DFT results

Within DD-PBE0 on HSE06 geometries, the P_{N}–Li_{Ga} center in wurtzite gallium nitride in P63mc, No. 186 (charge -1, spin 1/2, about C3v symmetry, nucleus: Ga with 3 N at 1.93 to 1.95 Å and 1 P at 2.24 Å, 2.24 Å from the atom with the most spin, mean of 3 alike) (remark: the isotropic part lacks core polarization) is found to have an A_iso(⁶⁹Ga) of -19.7 MHz and a b(⁶⁹Ga) (axial hf term, A∥ = a + 2b) of 5.04 MHz.